compound; case; functional; remark; result
amorphous SiO2/amorphous InGaZnO4 heterostructure; "interstitial H (charge +1; 2.5 Å into the amorphous InGaZnO4 from the interface; nearest its centre are H at 0.0 Å, O at 1.0 Å and O at 1.7 Å) in a stack"; PBEsol on HSE06 geometries; "atoms' shifts narrowly missed their lab check; one small model of the interface"; "defect-induced initial-state O 1s CLS of a single atom at 2.6 Å from the centre of the defect 0.02 eV; defect-induced initial-state Si 2p CLS of a single atom at 2.8 Å from the centre of the defect 0.35 eV; defect-induced initial-state O 1s CLS of a single atom at 2.8 Å from the centre of the defect 0.15 eV; initial-state O 1s BE shift due to the defect for the atom with the lower of 2 distinct values 3.0 Å from its center 0.16 eV; initial-state O 1s core-level shift (CLS) in binding energy due to the defect for a single atom at 3.0 Å from its centre (higher in value of 2 inequivalent sites there) 0.24 eV; defect-induced initial-state O 1s CLS of a single atom at 3.3 Å from the centre of the defect 0.15 eV"
amorphous 1:1:2 indium-gallium-zinc oxide; Ga atom (bonded to 4 O at 1.81 to 1.88 Å), pristine, quenched model 8; LAK on r2SCAN geometries; "such values missed their lab check; a learned potential made the glass"; ⁷¹Ga quadrupole coupling C_Q (eQV_zz/h) -12.2 MHz
the aqueous conversion of [WO(C2H3O2)(OH)2(H2O)2] (distorted octahedral, doublet, ligand bound by 1 carboxyl O) to [WO(C2H4O2)(OH)3] (trigonal bipyramidal, doublet, ligand bound by 1 carboxyl O, protonated at carboxyl O); "balanced by liquid water; ligand, in any protonation state: acetate"; LC-ωPBE-D3(BJ)/SMD//B3LYP-D4 with no outer waters; not checked against measurements; ΔG⦵ at 25 °C 8.9 kJ/mol
the transition state for diffusion of F into the Ru/Si-terminated CsCl-type RuSi(110) surface; the most weakly bound atom of an adsorbed layer of 9.6 F atoms/nm² (7 per cell), with the others left on the surface, between its most stable site on the surface and that up to 2.15 Å deep; rev-vdW-DF2; the saddle leads to a state with a displaced host atom; "F vibrational frequency (lower of two transverse modes, frozen lattice) 295 1/cm; F vibrational frequency (higher of two transverse modes, frozen lattice) 557 1/cm"
decomposition of adsorbed SiH2OC(CF3)(CHC(CF3)(O)) to adsorbed hfac and SiH2 on Ir(100); hfac: hexafluoroacetylacetonate; optB88-vdW//rev-vdW-DF2; not checked against measurements; reaction energy relative to isolated adsorbed species, without coadsorbate interactions -0.12 eV
TiN(111) capped by a complete NH layer occupying the next N layer's sites; "reaction N-H* + Si2Cl6 → N-Si(SiCl3)Cl2* + HCl (first ligand exchange; SiCl3 = trichlorosilyl), A = 0.93 nm² per surface cell"; transition-state theory on r2SCAN+rVV10; "this method missed its lab check on barriers; a lower path may exist"; "log10[k(300 °C)/s⁻¹], starting from the adsorbed state 0.1; log10[k(400 °C)/s⁻¹], starting from the adsorbed state 1.8"
bare a-Al2O3; "surface Al atom (bonded to 3 O, and to O of the adsorbate; 0.1 Å below the adsorbate-free surface's top heavy atom) beside intact adsorbed acetylacetone (enol), adsorbate coverage of 0.90 per nm²"; r2SCAN ΔSCF on r2SCAN+rVV10 geometries; "one small patch, and a learned potential made the glass; its calibration, in a metal, may not carry over; at best metastable, as a reacted form is lower"; Al 2p3/2 binding energy (referenced to the vacuum level of the adsorbate-free surface, calibrated to one measured line) 79.57 eV
borosilicate glass with four B to 15 Si (modelled as Si30B8O72); one triplet O2 molecule; PBE0-D3(BJ) on r2SCAN+rVV10 geometries; "not checked against measurements; the glass is a bond-switching model; the search can miss sites where the gas takes an electron or reacts"; binding energy at the deepest site in the host (free gas as zero, negative if bound, median across 5 cells) -0.22 eV